Calculated properties

reaction Rh(C2H4)2(acac)* + H* → Rh(C2H4)2* + Hacac* on Rh(100), Hacac: acetylacetone (enol), acac: acetylacetonate
functional: rev-vdW-DF2
remark: this method puts whole depositions too far uphill
surface reaction energy ΔE, each adsorbate in its own cell: -0.76 eV

CH₃OH* → CH₃O* + H* on Ir(111) precovered with 7.8 CO/nm², 1.03 nm² cell
functional: RPBE//rev-vdW-DF2
remark: not checked against measurements; the layer rearranges into a higher form than its reference, and a lower one may exist
surface reaction energy ΔE, each adsorbate in its own cell: 0.33 eV